First-principles data

AlTaO4 in Pbcn by DFT-PBEsol -> static k value 31.2
rock-salt CaSe in Fm-3m by DFT-PBE -> static k value 12.5 [experiment: static permittivity = 7.8]